We ran r2SCAN meta-GGA on Nb substituting for Pd in TiPd2 (I4/mmm) (1 in 18) and found that its density of states within about 0.4 eV of the Fermi level is 0.681 states/eV per atom.
When the V_Zn[0] defect (site 3 of 7) in monoclinic Zn₇S₅Te₂ (Cm, #8) (28-site supercell) is calculated with r2SCAN meta-GGA, the mean outward shift of the defect site's first shell of neighbours is -0.080 Å and the largest shift of a host atom is 0.236 Å.
When the monoclinic Y₂Zr₂O₇ (010) surface (C2/m, #12) (14.1 Å thick film) is calculated with HSE06 hybrid DFT, the ionization energy is 6.69 eV.
When the S_I defect in beta-CuI (P-3m1, #164) (1 out of 18) is calculated with HSE06+D3(BJ), the net spin moment of the cell is 1 μB and the largest spin moment on one atom is 0.161 μB.
When a (100) film of Y2RhSi2 (about 13 Å thick (on the ordered crystal's own axes), with Lu for the outermost Y) is calculated with DFT (PBEsol), the work function is 3.66 eV.
We ran DFT (PBEsol) on the Sn_Pt defect in L12 PtCu₃ (1 out of 8) and found that its substitution energy is 0.08 eV.
When a (110) surface slab of MgY₂Sc (with a thickness of about 7 Å) is calculated with DFT (PBEsol), the density of states within about 0.2 eV of the Fermi level is 1.950 states/eV per atom.
When a (11-20) surface slab of AuSnAs (thickness ≈ 8 Å, indices referred to the ordered cell, Hg substituted for the outermost Au) is calculated with DFT (PBEsol), the work function is 4.20 eV.
When the (010) surface of FeCo3Pd3 (Imm2) (3.5 Å film) is calculated with r2SCAN meta-GGA, the work function is 4.49 eV.
We ran DFT (PBEsol) on the V_Co[0] defect in rhombohedral MnFe₄Co₃ (R-3m, #166) (32-site supercell) and found that its density of states within about 0.4 eV of the Fermi level is 0.790 states/eV per atom, its spin polarisation near the Fermi level is 17.96 %, its net spin moment of the cell is 68.45 μB and its largest spin moment on one atom is 2.772 μB.
When the P_As defect in trigonal Zr₃Ti₃SiAs₂ (P31m, #157) (1 out of 6) is calculated with HSE06 hybrid DFT, the substitution energy is -0.38 eV.
We ran SG4 on Hf3TiC2N2 (C2/m) and found that its density of states within about 0.4 eV of the Fermi level is 0.267 states/eV per atom.
When tetragonal ordered In₀.₆Ga₀.₄P (I-4m2, #119) is calculated with DFT (PBEsol), the formation energy is -0.26 eV/atom.
When the tetragonal Y₅CuGa₄ (110) surface (P4/mmm, #123) (7.4 Å thick film) is calculated with HSE06 hybrid DFT, the computed band gap is 0.00 eV.
We ran HISS on a neutral Ir-on-Mg antisite in Mg3Y3IrCuZn (P3) (27-atom cell) and found that its density of states within about 0.4 eV of the Fermi level is 0.591 states/eV per atom.
We ran DFT (PBEsol) on a neutral Fe interstitial in Ba3Fe3Si2TaO14 (P321) (46-atom cell, from the pure elements) (remark: not the ground state) and found that its formation energy is 1.39 eV.
When the Se_O defect (site 2 of 5) in triclinic K₂MgH₄Cr₂O₁₀ (P-1, #2) (1 out of 20) is calculated with DFT (PBEsol), the computed widest gap near the Fermi level is 1.705 eV and the computed gap between filled and empty levels is 1.705 eV.
We ran DFT-LDA on the hexagonal Ni₃InBi (11-20) surface (P-6m2, #187) (8.5 Å thick film) (remark: doubtful: it includes the strain energy of another functional's geometry) and found that its surface energy is 1.07 J/m2.
When the Bi_Sr defect in orthorhombic SrO₂ (Cmcm, #63) (1 out of 12) is calculated with DFT (PBEsol), the net spin moment of the cell is 1 μB and the largest spin moment on one atom is 0.265 μB.
When orthorhombic Cu₂CdSiS₂Se₂ (Fmm2, #42) is calculated with BEEF-vdW, the mean electron effective mass is 0.15 m_e.
When CaNi2Ga (P63/mmc) is calculated with r2SCAN meta-GGA, the lattice constant a is 4.099 Å and the lattice constant c is 9.767 Å.
We ran optPBE-vdW on the monoclinic ZrO₂ (110) surface (10.9 Å thick film) and found that its ionization energy is 6.13 eV.
We ran r2SCAN meta-GGA on W2Sb3 (C2/m) and found that its density is 11.35 g/cm³, its mean distance to the nearest neighbour is 2.736 Å, its lattice constant a is 14.77 Å, its lattice constant b is 3.401 Å, its lattice constant c is 10.60 Å and its β of the conventional cell is 126.3 °.
We ran MACE-MPA-0 (machine-learned potential) on tetragonal Mn₂Fe₄Pt₃Ni₃ (P4mm, #99) and found that its shear modulus (Hill average) is 83.68 GPa, its Young's modulus (Hill average) is 217.6 GPa, its elastic constant C11 is 290.4 GPa, its elastic constant C12 is 76.26 GPa, its elastic constant C13 is 160.4 GPa and its elastic constant C33 is 272.6 GPa.